C1 Cs1 F1 O3 Sr1 (P-6m2), under biaxial strain of -0.75% in the (11-20) plane / PBEsol+D3(BJ) / ΔE vs. the undeformed cell: 0.999 meV per atom / mean in-plane stress (negative in compression): -0.794 GPa
GaAl2P3 (I-4m2), +2% biaxial strain in the (001) plane, other dimensions held / PET-MAD-S 1.6+D3(BJ) (machine-learned potential) / ΔE vs. the undeformed cell: 8.932 meV per atom / mean in-plane stress (negative in compression): 3.403 GPa
B4 P3 Sb1 (P3m1), [1-100] axis strained uniaxially by -0.5% / BEEF-vdW / ΔE vs. the undeformed cell: 0.358 meV per atom / σ (uniaxial, tension positive): -1.600 GPa
wurtzite-derived Zn₂PN₃, under biaxial strain of -2% in the (010) plane / DFT-r2SCAN / ΔE vs. the undeformed cell: 9.859 meV per atom / mean in-plane stress (negative in compression): -7.657 GPa
Ba2Nb2O7 (C2/m), -3% uniaxial strain along [010] / mBEEF / ΔE vs. the undeformed cell: 1.568 meV per atom / σ (uniaxial, tension positive): -0.727 GPa
Pb5CdS5Se (P3m1), -1% uniaxial strain along [0001] / DFT (LDA) / ΔE vs. the undeformed cell: 0.447 meV per atom / σ (uniaxial, tension positive): -0.591 GPa
Hf1 Mg2 O6 Ti1 (R3), [0001] axis strained uniaxially by +1.5% / DFT-r2SCAN / ΔE vs. the undeformed cell: 1.818 meV per atom / σ (uniaxial, tension positive): 3.627 GPa
L10 AuCu, [100] axis strained uniaxially by -2% / PET-OMAD-S (machine-learned potential) / ΔE vs. the undeformed cell: 1.660 meV per atom / σ (uniaxial, tension positive): -1.933 GPa
C2 Si1 Ti1 (R3m), under biaxial strain of -1% in the (0001) plane / DFT-r2SCAN / ΔE vs. the undeformed cell: 3.149 meV per atom / mean in-plane stress (negative in compression): -4.394 GPa
Al2 In2 P1 Sb3 (R3m), under biaxial strain of -3% in the (0001) plane / PET-OMat-S (machine-learned potential) / ΔE vs. the undeformed cell: 15.90 meV per atom / mean in-plane stress (negative in compression): -2.856 GPa
ferroelectric LiTaO3 (R3c), -1.5% uniaxial strain along [0001] / PET-OMat-S (machine-learned potential) / ΔE vs. the undeformed cell: 1.542 meV per atom / σ (uniaxial, tension positive): -3.111 GPa
C1 Si1 (Cmmm), under biaxial strain of +0.8% in the (001) plane / rev-vdW-DF2 / ΔE vs. the undeformed cell: 1.505 meV per atom / mean in-plane stress (negative in compression): 2.096 GPa
Ca2 Li1 P1 Se1 (P4/mmm), under biaxial strain of -4.5% in the (001) plane / PET-OMat-S (machine-learned potential) / ΔE vs. the undeformed cell: 45.47 meV per atom / mean in-plane stress (negative in compression): -6.760 GPa
Ba2 O8 Sn3 (C2/m), under biaxial strain of -1.5% in the (001) plane / SevenNet-l3i5 (machine-learned potential) / ΔE vs. the undeformed cell: 2.827 meV per atom / mean in-plane stress (negative in compression): -1.809 GPa
Ge2 Se1 Te1 (R3m), under biaxial strain of +1% in the (0001) plane / rev-vdW-DF2 / ΔE vs. the undeformed cell: 1.314 meV per atom / mean in-plane stress (negative in compression): 0.820 GPa
post-perovskite MgGeO₃, uniaxial ε_[010] = +2.25%, ε⊥ = 0 / optB88-vdW / ΔE vs. the undeformed cell: 4.468 meV per atom / σ (uniaxial, tension positive): 7.100 GPa
HT-LiCoO₂, [1-100] axis strained uniaxially by +2.4% / r²SCAN+rVV10 / ΔE vs. the undeformed cell: 5.038 meV per atom / σ (uniaxial, tension positive): 8.504 GPa
SnSi2Ge3 (Cm), -2% biaxial strain in the (001) plane / PET-OMAD-S (machine-learned potential) / ΔE vs. the undeformed cell: 6.788 meV per atom / mean in-plane stress (negative in compression): -2.372 GPa
cubic CdSe (F-43m), (110) biaxial strain, ε∥ = +2.4%, ε⊥ = 0 / SCAN+rVV10 / ΔE vs. the undeformed cell: 10.51 meV per atom / mean in-plane stress (negative in compression): 2.779 GPa
Ta5Pd2 (I4/mmm), +0.8% biaxial strain in the (001) plane / MACE-MPA-0 (machine-learned potential) / ΔE vs. the undeformed cell: 1.908 meV per atom / mean in-plane stress (negative in compression): 2.209 GPa
Al1 Ga2 N3 (I-4m2), [110] axis strained uniaxially by -0.8% / PET-OMAD-S (machine-learned potential) / ΔE vs. the undeformed cell: 0.348 meV per atom / σ (uniaxial, tension positive): -1.286 GPa
Au1 Ca1 Si1 Zn2 (I4mm), [100] axis strained uniaxially by -3.6% / PET-OMAD-S (machine-learned potential) / ΔE vs. the undeformed cell: 5.994 meV per atom / σ (uniaxial, tension positive): -2.845 GPa
Mg1 Na1 O2 Rb1 (C2/c), under biaxial strain of +3% in the (001) plane / r²SCAN+D3(BJ) / ΔE vs. the undeformed cell: 8.973 meV per atom / mean in-plane stress (negative in compression): 2.960 GPa
In2 O6 Ti1 Zn1 (R3), uniaxial ε_[0001] = -4.5%, ε⊥ = 0 / DFT-PBEsol / ΔE vs. the undeformed cell: 14.14 meV per atom / σ (uniaxial, tension positive): -9.177 GPa
Be2 Cd1 Se2 Te4 Zn3 (C2), uniaxial ε_[100] = +2%, ε⊥ = 0 / DFT-r2SCAN / ΔE vs. the undeformed cell: 2.521 meV per atom / σ (uniaxial, tension positive): 1.565 GPa
MgHgS2 (P-4m2), -1% uniaxial strain along [100] / DFT-PBEsol / ΔE vs. the undeformed cell: 0.366 meV per atom / σ (uniaxial, tension positive): -0.486 GPa
Al4GeO8 (C2/m), -1% uniaxial strain along [100] / MACE-MPA-0 (machine-learned potential) / ΔE vs. the undeformed cell: 0.542 meV per atom / σ (uniaxial, tension positive): -1.629 GPa
Co2 Cu1 Nb1 (Fm-3m), under biaxial strain of -1.5% in the (001) plane / PET-OMAD-S (machine-learned potential) / ΔE vs. the undeformed cell: -0.982 meV per atom / mean in-plane stress (negative in compression): 1.078 GPa
Al4 N3 P1 (P-43m), under biaxial strain of +0.75% in the (001) plane / PET-MAD-S 1.6 (machine-learned potential) / ΔE vs. the undeformed cell: 1.169 meV per atom / mean in-plane stress (negative in compression): 1.929 GPa
Bi2 Br1 La1 O4 (P4/mmm), [100] axis strained uniaxially by -0.8% / DFT-r2SCAN / ΔE vs. the undeformed cell: 0.438 meV per atom / σ (uniaxial, tension positive): -0.940 GPa
C6 Si4 Ta1 Ti1 (P3m1), under biaxial strain of +1.2% in the (10-10) plane / DFT-PBEsol / ΔE vs. the undeformed cell: 4.430 meV per atom / mean in-plane stress (negative in compression): 5.151 GPa
Ge3 Si5 (P-4m2), (110) biaxial strain, ε∥ = +3.6%, ε⊥ = 0 / PET-OMat-S (machine-learned potential) / ΔE vs. the undeformed cell: 28.61 meV per atom / mean in-plane stress (negative in compression): 5.484 GPa